{"compound": "KLiMg2Bi2", "space_group": "P-3m1", "method": "DFT (r2SCAN)", "average volume per atom [Å3/atom]": 29.5}